[PET-MAD-S 1.6 (machine-learned potential)] ZrTi₅Ga₂N₂ (Amm2, orthorhombic): formation energy = -1.2 eV/atom
[DFT-r2SCAN] HfCuSi₂ (P4/nmm, tetragonal), -1.2% biaxial strain in the (001) plane: calculated band gap = 0.0 eV
[DFT (LDA)] AuAg₃ (Pmm2, orthorhombic): formation energy = 0.0 eV/atom
[MS1] In₄PAsSb₂ (Pmm2, orthorhombic): volume = 31 Å³/atom
[DFT-HSE06] BiSbGeO5 (Cm): volume = 15 Å³/atom
[DFT-PBEsol] Hg3Te2I2 (I213): calculated smallest direct gap = 1.710 eV [experimental value: Hg3Te2I2 (C2/c): band gap 1.93 eV (direct)]
[DFT-HSE06] MoIrGeSi (Cmmm): calculated band gap = 0.0 eV
[DFT-PBEsol] W3Mo5 (P-4m2) (remark: doubtful: the average over energy may be far from the value at the Fermi level itself, and can even change the other way): density of states within about 0.2 eV of the Fermi level = 0.564 states/eV per atom
[DFT-r2SCAN] CsIF (I4/mmm, tetragonal) (remark: without LO-TO splitting): highest zone-center phonon = 240 cm-1
[DFT-HSE06] Cd2Sc3InO8 (R-3m), -3.6% biaxial strain in the (0001) plane, other dimensions held: calculated band gap = 4.3 eV
[DFT-r2SCAN] Au₃NbTe₄ (P-43m, cubic), -3% biaxial strain in the (110) plane, other dimensions held: static dielectric constant = 12
[DD-r2SCANH] rutile SnO₂ (P4₂/mnm, tetragonal), +1.5% shear strain between [100] and [001]: calculated band gap = 3.7 eV [experimental value: SnO2 (P42/mnm): band gap 3.7 eV (n-type)]